an isolated slab with 8 metal-atom layers built from bulk P21/c HfO$_2$ in the ($\bar{1}$01) orientation (with 3 × (O replaced by NH) on each face per 35 Å² cell) was studied in PBEsol on r2SCAN+rVV10 geometries (remark: not checked against measurements; sensitive to the arrangement of H), where its magnitude of the vacuum-level step across the film equals 0.01 eV.
a slab model of the tetragonal Hf$_{0.5}$Zr$_{0.5}$O$_2$ (100) surface (P42/nmc, free-standing, 8 cation layers) (indexed on a 3.6 × 3.6 × 5.2 Å cell, Hf and Zr in alternate planes, with 5 H2O taken up on each face per 37 Å² cell) was studied in PBEsol on r2SCAN+rVV10 geometries (remark: not checked against measurements; some molecules are loosely bound and turn easily; sensitive to the arrangement of H), where its magnitude of the vacuum-level step across the film equals 0.61 eV.
a free-standing (10-10) film of 6 cation layers cut from wurtzite (P63mc) ZnO (2×1 cell, with 2 H2O taken up on each face per 34 Å² cell) was studied in LDA on r2SCAN+rVV10 geometries (remark: not checked against measurements; sensitive to the arrangement of H), where its magnitude of the vacuum-level step across the film equals 0.00 eV.
Within r2SCAN on r2SCAN+rVV10 geometries, a wurtzite AlN (11$\bar{2}$0) slab model (space group P63mc, 10 cation layers, no substrate) (with 1 HF taken up on each face per 27 Å² cell) (remark: not checked against measurements; sensitive to the arrangement of H) is found to have a magnitude of the vacuum-level step across the film of 0.01 eV.
Within r2SCAN on r2SCAN+rVV10 geometries, a polar o-phase (Pca21) ZrO$_2$ (110) film with 8 layers of metal ions and vacuum on both sides (polar axis c, with 3 HF taken up on each face per 37 Å² cell) (remark: not checked against measurements; sensitive to the arrangement of H) is found to have a magnitude of the vacuum-level step across the film of 0.00 eV.
Within LDA on r2SCAN+rVV10 geometries, the 4-cation-layer unsupported (101) slab of anatase TiO$_2$ (space group I41/amd) (2×1 cell, with 2 HCl taken up on each face per 39 Å² cell) (remark: not checked against measurements; sensitive to the arrangement of H) is found to have a magnitude of the vacuum-level step across the film of 0.00 eV.
Within r2SCAN+rVV10, free-standing SnO$_2$(100) (α-PbO$_2$-type parent phase, Pbcn, No. 60, thickness of 6 cation layers) (indexed on a 4.7 × 5.7 × 5.2 Å cell, with 2 HF taken up on each face per 30 Å² cell) (remark: not checked against measurements; sensitive to the arrangement of H) is found to have a magnitude of the vacuum-level step across the film of 0.00 eV and a change in ionization potential relative to the bare film (from the bulk VBM, averaged over both surfaces) of -0.30 eV.
a free-standing (01-12) film of 8 cation layers cut from α (corundum, R-3c) Ga2O3 (indexed on a 5.0 × 5.0 × 13.4 Å cell, with 1 HF taken up on each face per 27 Å² cell) was studied in LDA on r2SCAN+rVV10 geometries (remark: not checked against measurements; sensitive to the arrangement of H), where its magnitude of the vacuum-level step across the film equals 0.00 eV.
the 10-cation-layer free-standing (110) slab of NaCl-type MgO (Fm-3m) (2×2 cell, with 5 HF taken up on each face per 50 Å² cell) was studied in PBEsol on r2SCAN+rVV10 geometries (remark: not checked against measurements; some molecules are loosely bound and turn easily; sensitive to the arrangement of H), where its magnitude of the vacuum-level step across the film equals 0.02 eV.
c-CeO$_2$(110) (fluorite, Fm-3m, free-standing slab, 8 cation layers) (with 1 H2O taken up on each face per 42 Å² cell) was studied in LDA on r2SCAN+rVV10 geometries (remark: not checked against measurements; sensitive to the arrangement of H), where its magnitude of the vacuum-level step across the film equals 0.05 eV.
a free-standing α-Al$_2$O$_3$(0001) slab (corundum, R$\bar{3}$c) with 8 cation layers (indexed on a 4.8 × 4.8 × 13.0 Å cell, with 2 HF taken up on each face per 20 Å² cell) was studied in r2SCAN+rVV10 (remark: not checked against measurements; sensitive to the arrangement of H), where its magnitude of the vacuum-level step across the film equals 1.49 eV and its change in ionization potential relative to the bare film (from the bulk VBM, averaged over both surfaces) equals -0.16 eV.